Calculated properties

PBEsol run on magnesium selenide (MgSe) (R3m, No. 160), ε_[11̄00] = +0.8%, uniaxial finished: energy relative to the unstrained cell = 0.209 meV/atom, uniaxial stress, positive in tension = 0.336 GPa
r2SCAN run on indium copper antimonide (InCuSb) (F4̄3m, No. 216) (remark: doubtful: two programs disagree under PBEsol) finished: electron-phonon coupling constant λ = 0.537
r2SCAN run on Bi2Si2O7 (C2/m), at 12 GPa finished: lowest optical phonon at the zone centre (negative if imaginary) = 70.16 cm⁻¹, mean electronic relative permittivity = 4.197, long-wavelength refractive index (mean over directions) = 2.049
HSE06 run on HgZnSeS (Cc, No. 9), ε_[010] = -2.4%, uniaxial finished: computed band gap = 1.27 eV